{"formula": "SnGe2SiS8", "sg": "P2", "xc": "HSE06 hybrid DFT", "atomic volume [Å^3/atom]": 25.3}
{"formula": "HfZrTaS6", "sg": "P312", "xc": "rVV10", "remark": "without LO-TO splitting", "maximum zone-center phonon frequency (no LO-TO splitting) [cm⁻¹]": 337}
{"formula": "Y2Ir5P2", "sg": "P4/mmm", "case": "neutral P vacancy, 36-atom cell", "xc": "DFT (PBEsol)", "average DOS within approximately ±0.4 eV of the Fermi level [states/eV per atom]": 0.497}
{"formula": "Sn₄S₆SeTe", "sg": "#160", "case": "neutral Te self-interstitial, 24-atom cell, μi = μi(pure element)", "xc": "HSE06 hybrid DFT", "remark": "doubtful: it includes the strain energy of another functional's geometry", "energy of formation [eV]": 2.20}